First-principles data

At the HSE06 hybrid DFT level, W2Se5O (I4/mmm, #139) (remark: doubtful: the cell and its end members may not have kept one structure) shows a mixing energy relative to WO3 and WSe3 in the Pm-3m structure of 67.89 meV per atom.